First-principles data

formula	system	method	remark	result
gaseous Mo(CO)4(PMe3)	name: tetracarbonyl(trimethylphosphine)molybdenum	binary-encounter-Bethe (BEB) theory on G0W0 levels//ωB97X-D3(BJ)	not checked against measurements	electron-impact ionization rate coefficient (Maxwellian electrons, kT = 2 eV) 1.8e-15 m³/s; electron-impact ionization rate coefficient (Maxwellian electrons, kT = 3 eV) 9.8e-15 m³/s; electron-impact ionization rate coefficient (Maxwellian electrons, kT = 5 eV) 5e-14 m³/s; electron-impact ionization rate coefficient (Maxwellian electrons, kT = 10 eV) 2.3e-13 m³/s
gaseous Ir(C5Me5)(C2H4)2	name: bis(ethylene)(pentamethylcyclopentadienyl)iridium	binary-encounter-Bethe (BEB) theory on G0W0 levels//ωB97X-D3(BJ)	not checked against measurements	electron-impact ionization rate coefficient (Maxwellian electrons, kT = 2 eV) 2.8e-15 m³/s; electron-impact ionization rate coefficient (Maxwellian electrons, kT = 3 eV) 1.6e-14 m³/s; electron-impact ionization rate coefficient (Maxwellian electrons, kT = 5 eV) 8.3e-14 m³/s; electron-impact ionization rate coefficient (Maxwellian electrons, kT = 10 eV) 3.7e-13 m³/s
gaseous Si2	name: disilicon	binary-encounter-Bethe (BEB) theory on G0W0 levels//ωB97X-D3(BJ)	not checked against measurements	electron-impact ionization rate coefficient (Maxwellian electrons, kT = 2 eV) 1.1e-15 m³/s; electron-impact ionization rate coefficient (Maxwellian electrons, kT = 3 eV) 6.2e-15 m³/s; electron-impact ionization rate coefficient (Maxwellian electrons, kT = 5 eV) 2.7e-14 m³/s; electron-impact ionization rate coefficient (Maxwellian electrons, kT = 10 eV) 9.8e-14 m³/s
gaseous YPhCl2	name: dichloro(phenyl)yttrium	binary-encounter-Bethe (BEB) theory on Hartree-Fock orbitals with an ωB97M-V threshold	not checked against measurements	electron-impact ionization rate coefficient (Maxwellian electrons, kT = 2 eV) 6.9e-16 m³/s; electron-impact ionization rate coefficient (Maxwellian electrons, kT = 3 eV) 5.3e-15 m³/s; electron-impact ionization rate coefficient (Maxwellian electrons, kT = 5 eV) 3.3e-14 m³/s; electron-impact ionization rate coefficient (Maxwellian electrons, kT = 10 eV) 1.6e-13 m³/s
gaseous MoO2MeCl	name: chloro(methyl)dioxomolybdenum	binary-encounter-Bethe (BEB) theory on G0W0 levels//ωB97X-D3(BJ)	not checked against measurements	electron-impact ionization rate coefficient (Maxwellian electrons, kT = 2 eV) 1.6e-16 m³/s; electron-impact ionization rate coefficient (Maxwellian electrons, kT = 3 eV) 1.8e-15 m³/s; electron-impact ionization rate coefficient (Maxwellian electrons, kT = 5 eV) 1.4e-14 m³/s; electron-impact ionization rate coefficient (Maxwellian electrons, kT = 10 eV) 8.4e-14 m³/s
gaseous HCS	name: thioformyl radical	binary-encounter-Bethe (BEB) theory on G0W0 levels//ωB97X-D3(BJ)	not checked against measurements	electron-impact ionization rate coefficient (Maxwellian electrons, kT = 2 eV) 2.4e-16 m³/s; electron-impact ionization rate coefficient (Maxwellian electrons, kT = 3 eV) 1.7e-15 m³/s; electron-impact ionization rate coefficient (Maxwellian electrons, kT = 5 eV) 9.8e-15 m³/s; electron-impact ionization rate coefficient (Maxwellian electrons, kT = 10 eV) 4.7e-14 m³/s
gaseous RhF2Cl	name: chlorodifluororhodium	binary-encounter-Bethe (BEB) theory on G0W0 levels//ωB97X-D3(BJ)	not checked against measurements	electron-impact ionization rate coefficient (Maxwellian electrons, kT = 2 eV) 1.3e-16 m³/s; electron-impact ionization rate coefficient (Maxwellian electrons, kT = 3 eV) 1.4e-15 m³/s; electron-impact ionization rate coefficient (Maxwellian electrons, kT = 5 eV) 1.1e-14 m³/s; electron-impact ionization rate coefficient (Maxwellian electrons, kT = 10 eV) 6.3e-14 m³/s
gaseous VEtCl3	name: trichloro(ethyl)vanadium	binary-encounter-Bethe (BEB) theory on Hartree-Fock orbitals with an ωB97M-V threshold	not checked against measurements; its ionization threshold is unsure	electron-impact ionization rate coefficient (Maxwellian electrons, kT = 2 eV) 2.7e-16 m³/s; electron-impact ionization rate coefficient (Maxwellian electrons, kT = 3 eV) 2.6e-15 m³/s; electron-impact ionization rate coefficient (Maxwellian electrons, kT = 5 eV) 1.9e-14 m³/s
gaseous HfCl4(thf)	name: tetrachloro(tetrahydrofuran)hafnium	binary-encounter-Bethe (BEB) theory on G0W0 levels//ωB97X-D3(BJ)	not checked against measurements	electron-impact ionization rate coefficient (Maxwellian electrons, kT = 2 eV) 5.2e-16 m³/s; electron-impact ionization rate coefficient (Maxwellian electrons, kT = 3 eV) 5.1e-15 m³/s; electron-impact ionization rate coefficient (Maxwellian electrons, kT = 5 eV) 3.7e-14 m³/s; electron-impact ionization rate coefficient (Maxwellian electrons, kT = 10 eV) 2e-13 m³/s
gaseous GaCl2(NiPr2)	name: dichloro(diisopropylamido)gallium	binary-encounter-Bethe (BEB) theory on G0W0 levels//ωB97X-D3(BJ)	not checked against measurements	electron-impact ionization rate coefficient (Maxwellian electrons, kT = 2 eV) 5.7e-16 m³/s; electron-impact ionization rate coefficient (Maxwellian electrons, kT = 3 eV) 5.1e-15 m³/s; electron-impact ionization rate coefficient (Maxwellian electrons, kT = 5 eV) 3.6e-14 m³/s; electron-impact ionization rate coefficient (Maxwellian electrons, kT = 10 eV) 1.9e-13 m³/s
gaseous RhCp(SMe2)	name: (cyclopentadienyl)(dimethyl sulfide)rhodium	binary-encounter-Bethe (BEB) theory on G0W0 levels//ωB97X-D3(BJ)	not checked against measurements; a ground state's spin is unsure	electron-impact ionization rate coefficient (Maxwellian electrons, kT = 2 eV) 3.1e-15 m³/s; electron-impact ionization rate coefficient (Maxwellian electrons, kT = 3 eV) 1.5e-14 m³/s; electron-impact ionization rate coefficient (Maxwellian electrons, kT = 5 eV) 6.6e-14 m³/s; electron-impact ionization rate coefficient (Maxwellian electrons, kT = 10 eV) 2.7e-13 m³/s
gaseous B(OEt)3	name: triethoxyborane (TEB)	binary-encounter-Bethe (BEB) theory on G0W0 levels//ωB97X-D3(BJ)	not checked against measurements	electron-impact ionization rate coefficient (Maxwellian electrons, kT = 2 eV) 3.2e-16 m³/s; electron-impact ionization rate coefficient (Maxwellian electrons, kT = 3 eV) 3.3e-15 m³/s; electron-impact ionization rate coefficient (Maxwellian electrons, kT = 5 eV) 2.5e-14 m³/s; electron-impact ionization rate coefficient (Maxwellian electrons, kT = 10 eV) 1.5e-13 m³/s
gaseous HfCpMe3	name: (cyclopentadienyl)trimethylhafnium	binary-encounter-Bethe (BEB) theory on Hartree-Fock orbitals with an ωB97M-V threshold	not checked against measurements	electron-impact ionization rate coefficient (Maxwellian electrons, kT = 2 eV) 9.1e-16 m³/s
gaseous Rh(Me-amd)(CO)	name: carbonyl(N,N'-dimethylacetamidinato)rhodium	binary-encounter-Bethe (BEB) theory on G0W0 levels//ωB97X-D3(BJ)	not checked against measurements	electron-impact ionization rate coefficient (Maxwellian electrons, kT = 2 eV) 1.7e-15 m³/s; electron-impact ionization rate coefficient (Maxwellian electrons, kT = 3 eV) 9.3e-15 m³/s; electron-impact ionization rate coefficient (Maxwellian electrons, kT = 5 eV) 4.6e-14 m³/s; electron-impact ionization rate coefficient (Maxwellian electrons, kT = 10 eV) 2e-13 m³/s
gaseous Hf(NCO)2	name: bis(isocyanato)hafnium	binary-encounter-Bethe (BEB) theory on G0W0 levels//ωB97X-D3(BJ)	not checked against measurements	electron-impact ionization rate coefficient (Maxwellian electrons, kT = 2 eV) 9.7e-16 m³/s; electron-impact ionization rate coefficient (Maxwellian electrons, kT = 3 eV) 5.2e-15 m³/s; electron-impact ionization rate coefficient (Maxwellian electrons, kT = 5 eV) 2.5e-14 m³/s; electron-impact ionization rate coefficient (Maxwellian electrons, kT = 10 eV) 1.1e-13 m³/s
gaseous La(OMe)2	name: dimethoxolanthanum	binary-encounter-Bethe (BEB) theory on G0W0 levels//ωB97X-D3(BJ)	not checked against measurements	electron-impact ionization rate coefficient (Maxwellian electrons, kT = 2 eV) 4.1e-15 m³/s; electron-impact ionization rate coefficient (Maxwellian electrons, kT = 3 eV) 1.4e-14 m³/s; electron-impact ionization rate coefficient (Maxwellian electrons, kT = 5 eV) 4.7e-14 m³/s; electron-impact ionization rate coefficient (Maxwellian electrons, kT = 10 eV) 1.6e-13 m³/s
gaseous TeCl(NEt2)	name: chloro(diethylamido)tellurium	binary-encounter-Bethe (BEB) theory on G0W0 levels//ωB97X-D3(BJ)	not checked against measurements	electron-impact ionization rate coefficient (Maxwellian electrons, kT = 2 eV) 1e-15 m³/s; electron-impact ionization rate coefficient (Maxwellian electrons, kT = 3 eV) 6.7e-15 m³/s; electron-impact ionization rate coefficient (Maxwellian electrons, kT = 5 eV) 3.8e-14 m³/s; electron-impact ionization rate coefficient (Maxwellian electrons, kT = 10 eV) 1.8e-13 m³/s
gaseous W(O)H	name: hydridooxotungsten	binary-encounter-Bethe (BEB) theory on G0W0 levels//ωB97X-D3(BJ)	not checked against measurements	electron-impact ionization rate coefficient (Maxwellian electrons, kT = 2 eV) 4.1e-16 m³/s; electron-impact ionization rate coefficient (Maxwellian electrons, kT = 3 eV) 2.7e-15 m³/s; electron-impact ionization rate coefficient (Maxwellian electrons, kT = 5 eV) 1.4e-14 m³/s; electron-impact ionization rate coefficient (Maxwellian electrons, kT = 10 eV) 6.4e-14 m³/s
gaseous TaF3	name: tantalum trifluoride	binary-encounter-Bethe (BEB) theory on G0W0 levels//ωB97X-D3(BJ)	not checked against measurements	electron-impact ionization rate coefficient (Maxwellian electrons, kT = 2 eV) 5.2e-16 m³/s; electron-impact ionization rate coefficient (Maxwellian electrons, kT = 3 eV) 2.7e-15 m³/s; electron-impact ionization rate coefficient (Maxwellian electrons, kT = 5 eV) 1.3e-14 m³/s; electron-impact ionization rate coefficient (Maxwellian electrons, kT = 10 eV) 5.6e-14 m³/s
gaseous WH4	name: tungsten tetrahydride	binary-encounter-Bethe (BEB) theory on G0W0 levels//ωB97X-D3(BJ)	not checked against measurements	electron-impact ionization rate coefficient (Maxwellian electrons, kT = 2 eV) 3.4e-16 m³/s; electron-impact ionization rate coefficient (Maxwellian electrons, kT = 3 eV) 2.5e-15 m³/s; electron-impact ionization rate coefficient (Maxwellian electrons, kT = 5 eV) 1.5e-14 m³/s; electron-impact ionization rate coefficient (Maxwellian electrons, kT = 10 eV) 6.8e-14 m³/s
gaseous ZnMeCl	name: chloro(methyl)zinc	binary-encounter-Bethe (BEB) theory on G0W0 levels//ωB97X-D3(BJ)	not checked against measurements	electron-impact ionization rate coefficient (Maxwellian electrons, kT = 2 eV) 1.9e-16 m³/s; electron-impact ionization rate coefficient (Maxwellian electrons, kT = 3 eV) 1.7e-15 m³/s; electron-impact ionization rate coefficient (Maxwellian electrons, kT = 5 eV) 1.2e-14 m³/s; electron-impact ionization rate coefficient (Maxwellian electrons, kT = 10 eV) 6.5e-14 m³/s
gaseous Sn(NH2)	name: amidotin	binary-encounter-Bethe (BEB) theory on G0W0 levels//ωB97X-D3(BJ)	not checked against measurements	electron-impact ionization rate coefficient (Maxwellian electrons, kT = 2 eV) 1.3e-15 m³/s; electron-impact ionization rate coefficient (Maxwellian electrons, kT = 3 eV) 5.9e-15 m³/s; electron-impact ionization rate coefficient (Maxwellian electrons, kT = 5 eV) 2.4e-14 m³/s; electron-impact ionization rate coefficient (Maxwellian electrons, kT = 10 eV) 8.2e-14 m³/s
gaseous TiClBr3	name: tribromochlorotitanium	binary-encounter-Bethe (BEB) theory on G0W0 levels//ωB97X-D3(BJ)	not checked against measurements	electron-impact ionization rate coefficient (Maxwellian electrons, kT = 2 eV) 4.7e-16 m³/s; electron-impact ionization rate coefficient (Maxwellian electrons, kT = 3 eV) 4.3e-15 m³/s; electron-impact ionization rate coefficient (Maxwellian electrons, kT = 5 eV) 2.9e-14 m³/s; electron-impact ionization rate coefficient (Maxwellian electrons, kT = 10 eV) 1.5e-13 m³/s
gaseous SiCl3(StBu)	name: (tert-butanethiolato)trichlorosilane	binary-encounter-Bethe (BEB) theory on G0W0 levels//ωB97X-D3(BJ)	not checked against measurements	electron-impact ionization rate coefficient (Maxwellian electrons, kT = 2 eV) 5.4e-16 m³/s; electron-impact ionization rate coefficient (Maxwellian electrons, kT = 3 eV) 5e-15 m³/s; electron-impact ionization rate coefficient (Maxwellian electrons, kT = 5 eV) 3.6e-14 m³/s; electron-impact ionization rate coefficient (Maxwellian electrons, kT = 10 eV) 1.9e-13 m³/s